r2SCAN molecular dynamics predicts that one impact of a neutral 35 eV Ar atom on unsupported monolayer h-BN (incident along the normal, on a line that passes 0.71 Å from B at the top and 0.73 Å from N at the top, slab at 0 K, at the moment of the greatest force on the projectile) (remark: one trajectory, not a mean) has a force acting on the projectile of 36.7 eV/Å, a projectile–B nearest-neighbor distance of 1.39 Å, a projectile depth below the topmost host atom (negative if above) of -0.99 Å and a kinetic energy of the projectile of 9.28 eV.
r2SCAN molecular dynamics predicts that one impact of a neutral 25 eV Kr atom on amorphous SiO2 with 1.4 free OH per nm² (incident along the normal, aimed at a point 0.1 Å from the highest Si atom, on a line that passes 1.28 Å from O at the top and 1.96 Å from H 0.1 Å above the top, slab at 0 K, at the moment of the greatest force on the projectile) (remark: one trajectory, not a mean; a learned potential made the glass) has a force acting on the projectile of 26.3 eV/Å, a projectile–Si nearest-neighbor distance of 1.77 Å and a projectile depth below the topmost host atom (negative if above) of -0.58 Å.
r2SCAN molecular dynamics predicts that one impact of a neutral 5 eV Cl atom on clean W(110) surface (normal incidence, impact line 0.87 Å from a top W atom and 0.84 Å from another W atom 2.1 Å below the top, slab at 0 K, at peak force on the projectile) (remark: one trajectory, not a mean) has a force acting on the projectile of 28.5 eV/Å, a projectile–W nearest-neighbor distance of 1.76 Å and a projectile depth below the topmost host atom (negative if above) of -1.46 Å.
r2SCAN molecular dynamics gives one impact of a neutral 25 eV Kr atom on (100)-oriented Si slab with a 2×1 reconstruction and every dimer atom singly terminated by Cl (normal incidence, aimed 0.1 Å from the highest Si atom, on a line passing 0.75 Å from an Cl 1.9 Å above the top and 0.10 Å from an Si at the top, slab at 0 K, at the moment of greatest force on the projectile) (remark: one trajectory, not a mean) a force acting on the projectile of 20.7 eV/Å, a projectile–Cl nearest-neighbor distance of 1.92 Å, a projectile depth below the topmost host atom (negative if above) of -3.37 Å and a kinetic energy of the projectile of 13.45 eV.
r2SCAN molecular dynamics predicts that one impact of a neutral 15 eV Ar atom on chlorinated m-HfO2(-111) with 2.3 terminal Cl and 6.9 bridging Cl per nm² (incident along the normal, aimed at a point 0.1 Å from the highest Hf atom, on a line that passes 0.10 Å from Hf at the top and 1.27 Å from O 1.5 Å below the top, slab at 0 K, at the moment of the greatest force on the projectile) (remark: one trajectory, not a mean) has a force acting on the projectile of 28.2 eV/Å, a projectile–Hf nearest-neighbor distance of 1.84 Å, a projectile depth below the topmost host atom (negative if above) of -1.75 Å and a kinetic energy of the projectile of 0.81 eV.
r2SCAN molecular dynamics gives one impact of a neutral 25 eV Ne atom on single-layer MoS2 (0 K slab, normal-incidence trajectory whose line lies 1.44 Å and 1.89 Å from two S atoms at the top, taken at the projectile's force maximum) (remark: one trajectory, not a mean) a force acting on the projectile of 12.2 eV/Å, a projectile–S nearest-neighbor distance of 1.67 Å, a projectile depth below the topmost host atom (negative if above) of -0.59 Å and a kinetic energy of the projectile of 16.73 eV.
r2SCAN molecular dynamics gives one impact of a neutral 25 eV H atom on restructured form of amorphous Al2O3 with F (impinging normally, impact parameters 1.32 Å (F, 0.7 Å above the top) and 1.45 Å (Al, 0.5 Å below the top), slab 0 K, at the peak-force instant for the projectile) (remark: one trajectory, not a mean; a learned potential made the glass) a force acting on the projectile of 73.9 eV/Å, a projectile–O nearest-neighbor distance of 0.62 Å, a projectile depth below the topmost host atom (negative if above) of 1.00 Å and a kinetic energy of the projectile of 11.97 eV.
r2SCAN molecular dynamics gives one impact of a neutral 15 eV Ar atom on (2×1)-reconstructed Si0.5Ge0.5(100) surface with every dimer atom capped by a single Cl (normal incidence, aimed 0.1 Å from the highest Si atom, on a line passing 0.64 Å from an Cl 1.9 Å above the top and 0.10 Å from an Si at the top, slab at 0 K, at the moment of greatest force on the projectile) (remark: one trajectory, not a mean) a force acting on the projectile of 20.0 eV/Å, a projectile–Cl nearest-neighbor distance of 1.83 Å, a projectile depth below the topmost host atom (negative if above) of -3.40 Å and a kinetic energy of the projectile of 5.13 eV.